Computed values

At the GGA-PBE level, Si3Sn2Ge (space group Cm) shows an energy of mixing from SiGe and SiSn in the Cm structure of 3.131 meV/atom.